First-principles data

Sr9C28O6 [P312] by r²SCAN+rVV10 → bulk elastic modulus 124 GPa
Ag6BiO8 [Fm-3m] by r²SCAN+rVV10 → bulk elastic modulus 116 GPa
RuGa3 [P42/mnm] by r²SCAN → bulk elastic modulus 123 GPa
Ba3Sr(O2)4 [Cmmm] by r²SCAN+rVV10 → bulk elastic modulus 83 GPa